First-principles data

[GGA-PBEsol] strontium tin oxide (SrSnO3) in Pm-3m, no. 221, keeping the SrRuO3 lattice: bulk modulus = 259 GPa